Simulation summary

modified Tersoff (force field) run on 2H-Si finished: bulk modulus K = 99 GPa [experimental value: Si (Fd-3m): bulk modulus = 99 GPa (experimental reference value)]